First-principles data

Task: estimate the PBEsol on r2SCAN geometries result for one impact of a neutral 25 eV Ar atom on Mo(110), with half a layer of O in threefold hollows (2×1) (incident along the normal, aimed at a point 0.1 Å from the highest Mo atom, on a line that passes 1.77 Å from O 1.1 Å above the top and 1.78 Å from O 1.1 Å above the top, slab at 0 K, at the moment of the greatest force on the projectile) (remark: not checked against measurements; one trajectory, not a mean).
Answer: system potential energy measured from that of the unperturbed target and the free projectile 16.37 eV

Task: estimate the r²SCAN result for an O atom (bonded to 1 In and 3 Zn at 1.94 to 2.40 Å) in amorphous indium-zinc oxide (1:3 In:Zn) (defect-free, quenched sample 1) (remark: such values missed their lab check; a learned potential made the glass).
Answer: C_Q(¹⁷O) 5.18 MHz and asymmetry parameter of the nuclear quadrupole interaction 0.83